Simulation summary

PBEsol gives orthorhombic AlCoPtNi (Pmmm) (uniaxially strained by -1% along [001]) a longest distance from Al to its first shell of neighbours of 2.595 Å and a mean transverse strain of 0.381 %.
PBE gives monoclinic GaAl2N3 (Cm) (uniaxially strained by -2.4% along [100]) a longest distance from Al to its first shell of neighbours of 1.907 Å and a mean transverse strain of 0.572 %.
PBE predicts that monoclinic AgAuCu3Al5 (Cm) (-3% equibiaxial strain in (100)) has a longest distance from Al to its first shell of neighbours of 3.183 Å and a strain normal to the (100) plane of 2.350 %.
PBEsol predicts that AlTaO4 (Pbcn) (-0.8% biaxial strain in the (010) plane) has a longest distance from Al to its first shell of neighbours of 1.921 Å and a strain normal to the (010) plane of 0.664 %.
rev-vdW-DF2 predicts that orthorhombic AlB5N6 (Amm2) (at 8 GPa) has a longest distance from Al to its first shell of neighbours of 1.712 Å and a change in volume of -13.18 %.
r2SCAN gives TiRu3Al6 (Amm2) (at 20 GPa) a longest distance from Al to its first shell of neighbours of 2.989 Å and a change in volume of -9.123 %.
PBEsol gives orthorhombic Ga4AlP4As (Imm2) (+0.8% equibiaxial strain in (001)) a longest distance from Al to its first shell of neighbours of 2.434 Å and a strain normal to the (001) plane of -0.740 %.
PBEsol gives monoclinic GaAl2 (C2/c) (at 4 GPa) a longest distance from Al to its first shell of neighbours of 2.854 Å and a change in volume of -4.744 %.
PBE predicts that monoclinic AlBN2 (Cm) (-1% equibiaxial strain in (001)) has a longest distance from Al to its first shell of neighbours of 2.107 Å and a strain normal to the (001) plane of 0.290 %.
PBE gives orthorhombic In2GaAlSb4 (Fmm2) (+1.5% equibiaxial strain in (001)) a longest distance from Al to its first shell of neighbours of 2.736 Å and a strain normal to the (001) plane of -1.506 %.
PBEsol predicts that GaAl4P5 (Cm) (-2% biaxial strain in the (001) plane) has a longest distance from Al to its first shell of neighbours of 2.361 Å and a strain normal to the (001) plane of 1.687 %.
PBE+D3(BJ) predicts that orthorhombic AlB7N8 (Imm2) has a longest distance from Al to its first shell of neighbours of 1.639 Å.
PBEsol gives monoclinic Ga2AlInAsBi3 (Cm) (uniaxially strained by +2% along [010]) a longest distance from Al to its first shell of neighbours of 2.831 Å and a mean transverse strain of -0.622 %.
PBEsol gives monoclinic In3Ga2AlSb6 (Cm) (+1.5% equibiaxial strain in (001)) a longest distance from Al to its first shell of neighbours of 2.732 Å and a strain normal to the (001) plane of -0.888 %.